Computed values

cubic Nb<sub>6</sub>PdGa (111) in #200 | RPBE | energy of nitrogen adsorption with the revised Perdew–Burke–Ernzerhof (RPBE) functional -2.66 eV